Computed values

At the GGA-PBEsol level, Al2PSb (No. 160) (ε_biax = -0.8% in the (0001) plane) shows an out-of-plane strain normal to (0001) of 0.425 %.
At the r2SCAN meta-GGA level, SnSb2Se2Te2 (R-3m) (-0.8% biaxial strain in the (0001) plane) shows an out-of-plane strain normal to (0001) of 1.012 %.
At the r2SCAN meta-GGA level, Nb2SrBa3O9 (No. 194) (ε_biax = -1.5% in the (0001) plane) shows an out-of-plane strain normal to (0001) of 1.337 %.
According to GGA-PBE, magnesium silicon nitride (No. 156) (ε_biax = +0.5% in the (0001) plane) has an out-of-plane strain normal to (0001) of -0.206 %.
According to GGA-PBEsol, alpha-Ga2O3 (R-3c) (+2% biaxial strain in the (0001) plane) has an out-of-plane strain normal to (0001) of -1.476 %.
According to GGA-PBE, SnSi5C6 (No. 156) (ε_biax = +0.75% in the (0001) plane) has an out-of-plane strain normal to (0001) of -0.164 %.
At the GGA-PBE level, Sn2CdMgO6 (No. 146) (ε_biax = +2% in the (0001) plane) shows an out-of-plane strain normal to (0001) of -1.587 %.
At the GGA-PBEsol level, AgAsS2 (R-3) (+2% biaxial strain in the (0001) plane) shows an out-of-plane strain normal to (0001) of -3.381 %.
At the r2SCAN meta-GGA level, K2ClBr (R-3m) (-0.5% biaxial strain in the (0001) plane) shows an out-of-plane strain normal to (0001) of 0.537 %.
At the GGA-PBEsol level, AlGaN2 (No. 156) (ε_biax = +0.8% in the (0001) plane) shows an out-of-plane strain normal to (0001) of -0.421 %.
According to GGA-PBEsol, NiPd (No. 164) (ε_biax = -1% in the (0001) plane) has an out-of-plane strain normal to (0001) of 1.028 %.
According to DFT-LDA, HfMoN2 (P-3m1) (+2% biaxial strain in the (0001) plane) has an out-of-plane strain normal to (0001) of -1.081 %.
According to r2SCAN meta-GGA, Ca5ZnO6 (P-6m2) (+3% biaxial strain in the (0001) plane) has an out-of-plane strain normal to (0001) of -1.497 %.
According to PBE+D3(BJ), Se (P3121) (-1.6% biaxial strain in the (0001) plane) has an out-of-plane strain normal to (0001) of 0.904 %.
At the r2SCAN+D3(BJ) level, 2H-WSSe (No. 186) (ε_biax = +1% in the (0001) plane) shows an out-of-plane strain normal to (0001) of -0.371 %.
At the GGA-PBEsol level, B7N4P3 (No. 160) (ε_biax = +0.75% in the (0001) plane) shows an out-of-plane strain normal to (0001) of -0.245 %.